compound & space group & case & method & remark & result \\
\hline
Sn3Si8Ge & P31m & neutral Si vacancy (next to 1 Ge and 3 Sn), 36-atom cell & DFT (PBEsol) & - & calculated E$_{LUMO}$ − E$_{HOMO}$ 0.000 eV \\
cubic Si$_{3}$As$_{4}$ & P$\bar{4}$3m & - & DFT (PBE) & - & lattice parameter along the a axis 5.369 Å; crystal density 4.120 g/cm3; average nearest-neighbor distance 2.427 Å; average distance from Si to its 4 nearest neighbors 2.427 Å \\
AgAuCuSn & P3m1 & (11-20) surface, 8.4 Å film & DFT (r2SCAN) & doubtful: it includes the strain energy of another functional's geometry & surface energy per unit area 0.79 J/m^2 \\
trigonal ZrSnS$_{3}$Se & P3m1 & neutral antisite S on the Se sublattice (S$_{Se}$), 24-atom cell & HSE06@PBE & - & calculated widest DOS gap near the Fermi level E$_{F}$ 1.408 eV; calculated E$_{LUMO}$ − E$_{HOMO}$ 1.408 eV \\
2H graphite (C) & - & neutral monovacancy (V$_{C}$) (site 2 of 2), 36-atom cell & SCC-DFTB+LJ (tight binding) & doubtful: the moment doesn't fit the electron count, so bands are partly filled on this k-mesh & total magnetization of the cell 1.63 μ_B; maximum site-projected spin moment 0.389 μ_B \\
CoNiSi4 & P4/mmm & Zn substituting for Co, 1 in 4 & revPBE & doubtful: it includes the strain energy of another functional's geometry & ΔE$_{sub}$ 3.50 eV \\
Sr2SnBiP2 & P4mm & - & DFT (PBE) & - & lattice parameter along the a axis 4.446 Å; unit cell dimension c 9.105 Å; crystal density 5.212 g/cm3; average nearest-neighbor distance 2.709 Å; avg. NN distance (Bi) 2.577 Å \\
Sn5SiGe6 & P3m1 & - & MACE-MPA-0 (machine-learned potential) & - & elastic stiffness coefficient c$_{44}$ 21.50 GPa \\
NiZn & - & (110) thin film, about 12 Å thick, with Mn for the outermost Zn & DFT-LDA & - & WF 4.46 eV \\
RuNiAl2 & P4/mmm & - & SevenNet-0 (machine-learned potential) & - & elastic stiffness coefficient c$_{44}$ 59.19 GPa \\
tetragonal YPtGa$_{3}$ & I$\bar{4}$m2 & - & DFT (r2SCAN) & - & density of states N(E) averaged over approximately E$_{F}$ ± 0.4 eV 0.363 states/eV per atom \\
tetragonal V$_{5}$S$_{4}$ & I4/m & Se-on-S substitution (Se$_{S}$), 1 in 12 & r2SCAN+rVV10 & - & density of states N(E) averaged over approximately E$_{F}$ ± 0.4 eV 0.602 states/eV per atom \\